When PdFe₂Pt₄Ni₅ [No. 25] is calculated with MACE-MPA-0 (machine-learned potential), the wavenumber of the lowest-lying optical phonon at the Brillouin zone centre (negative if imaginary) is 67.59 cm^-1.
We ran HSE06@PBE on chalcopyrite AgGaS2 [I-42d] (started as Cc) and found that its theoretical minimum direct energy gap is 2.027 eV. In the lab, it shows a band gap of 2.73 eV (chalcopyrite, 300 K).
We ran PET-OMAD-S+D3(BJ) (machine-learned potential) on CaCdF4 [P4/mmm] (+0.8% biaxial strain in the (100) plane) and found that its ΔE vs. the undeformed cell is 0.738 meV/atom and its average in-plane stress (tensile positive) is 1.125 GPa.
We ran PBE on InGaBSb3 [Cm] (-1% uniaxial strain along [010]) and found that its mean density of states in a window of roughly ±0.4 eV centred on E_F is 0.124 states/eV per atom, its ΔE vs. the undeformed cell is 0.697 meV/atom and its uniaxial tensile stress (negative in compression) is -0.760 GPa.